Calculated properties

[DFT-LDA] CaTiO3 (calcium titanium trioxide) (No. 148), (10-11) facet, 8.7 Å film: IP = 5.09 eV
[GGA-PBEsol] CaSnS2 (P4/nmm), (100) surface, 8.1 Å film: IP = 4.80 eV
[r2SCAN+SOC] BiPdMg4 (No. 15), (001) facet, 10.5 Å film: computed E_gap = 0.00 eV
[GGA-PBEsol] MnSr2TeO6 (No. 87), (100) facet, 11.2 Å film (remark: not the ground state): surface formation energy = 0.37 J/m2
[r²SCAN] Al5InSc6 (No. 71), neutral In on the Al site (InAl) (site 1 of 3), 24-atom cell: mean outward displacement of first-shell atoms from the defect site = 0.043 Å, greatest distance moved by any host atom = 0.050 Å
[EV93] WTiCrN3 (No. 156), Ni-on-Cr substitution (NiCr), 1 in 4 (remark: doubtful: the result may owe much to the strain of another method's geometry): spin polarization P close to the Fermi level = 27.98 %, total spin moment m_s of the cell = 6.122 Bohr magnetons, maximum atom-resolved spin moment = 1.997 Bohr magnetons
[PET-MAD-S 1.6 (machine-learned potential)] InHg2AgSe2S2 (No. 42): highest Γ-point phonon frequency of the simulation cell = 287.3 1/cm, ΔH_mix relative to AgHg2InS4 (I-42m) and AgHg2InSe4 (I-42m) = 3.178 meV atom⁻¹
[HSE] Zr5Sc3Si (Fmm2): heat of formation = -0.11 eV/atom
[AM05] L12 PtFe3, Hf-on-Fe substitution (HfFe), 1 in 24 (remark: doubtful: the cells may differ in a second way, such as a distortion that only some of them made, so their differences needn't come from the stated change): density of states N(E) averaged over approximately E_F ± 0.4 eV = 1.055 states/eV per atom, spin polarization P close to the Fermi level = -52.61 %, total spin moment m_s of the cell = 64.31 Bohr magnetons, maximum atom-resolved spin moment = 2.932 Bohr magnetons
[OFR2] CrNb2Ti8Sb5 (No. 5), Sn-on-Sb substitution (SnSb) (next to 2 Nb and 8 Ti), 1 in 10: density of states N(E) averaged over approximately E_F ± 0.4 eV = 0.892 states/eV per atom
[r²SCAN] HgCuO2 (No. 12), (010) facet, 9.0 Å film: EA = 4.46 eV
[GGA-PBEsol] CaPb2Te3 (Immm), (010) surface, 12.8 Å film: surface formation energy = 0.25 J/m2
[TM] FeCrSi (No. 216), (110) facet, 5.6 Å film (remark: doubtful): surface formation energy = 3.13 J/m2
[HISS] AlRu2Sc3 (No. 123): density of states N(E) averaged over approximately E_F ± 0.2 eV = 0.360 states/eV per atom
[HSE] BiZrSc (No. 139), neutral native Bi interstitial (Bi(i)), 30-atom cell: density of states N(E) averaged over approximately E_F ± 0.4 eV = 0.580 states/eV per atom
[PET-MAD-S 1.6 (machine-learned potential)] B5P2AsSb2 (No. 5): heat of formation = -0.03 eV/atom
[r²SCAN] Sc4BiTe2Se (I4/mmm): heat of formation = -1.28 eV/atom
[HSE] CdFrI3 (No. 12), (001) facet, 6.1 Å film: computed direct band gap = 4.417 eV
[PBEsol+DMFT] Al3CuIr2Ru2 (No. 166): largest lasting magnetic moment of any d shell in the paramagnetic regime = 0.194 Bohr magnetons, highest instantaneous on-site magnetic moment of the d electrons = 1.447 Bohr magnetons, QP mass enhancement = 1.183
[r²SCAN] Ca2Zr3O8 (C2/m): heat of formation = -3.62 eV/atom
[HSEsol] Ca2AuCu3Ge4 (P-4m2), neutral Cu-on-Ge antisite (site 3 of 3), 30-atom cell: density of states N(E) averaged over approximately E_F ± 0.4 eV = 0.327 states/eV per atom
[GGA-PBEsol] Hf6Fe5Ni (C2/m), Os substituting for Fe (site 2 of 3), 1 in 10: density of states N(E) averaged over approximately E_F ± 0.4 eV = 0.675 states/eV per atom
[GGA-PBEsol] Zn4ScCa (No. 216), Lu-on-Sc substitution (LuSc), 1 in 4: density of states N(E) averaged over approximately E_F ± 0.4 eV = 0.533 states/eV per atom
[GGA-PBEsol] NiPdPtCo (No. 119), neutral Co vacancy (VCo), 32-atom cell: density of states N(E) averaged over approximately E_F ± 0.4 eV = 1.354 states/eV per atom, spin polarization P close to the Fermi level = -48.81 %, total spin moment m_s of the cell = 24.15 Bohr magnetons, maximum atom-resolved spin moment = 1.975 Bohr magnetons